## amorphous SiO$_2$ surface with an OH density of 4.1 nm⁻², reaction O-H* + Si(OH)(OtBu)3 → O-Si(OH)(OtBu)2* + tBuOH (Si(OH)(OtBu)3 = tris(tert-butoxy)(hydroxy)silane), surface cell area 1.45 nm²
r2SCAN+rVV10 results
remark: one patch of a glass that a learned potential made; the slab has a lower form
length of the new Si-O bond in the product: 1.63 Å

## amorphous Al$_2$O$_3$ surface with an OH density of 7.2 nm⁻², reaction O-H* + SiH3Me → O-SiH2Me* + H2 (SiH3Me = methylsilane), surface cell area 1.11 nm²
r2SCAN+rVV10 results
remark: one patch of a glass that a learned potential made; other bonds change too; the slab has a lower form
length of the new Si-O bond in the product: 1.67 Å